Calculations on a neutral scandium-on-potassium antisite defect (Sc_{K}) in K2ScRuO6 (space group Fm-3m, cubic) (40-atom supercell, elemental reference states) with SevenNet-l3i5 (machine-learned potential) yield an E_form of -6.04 eV.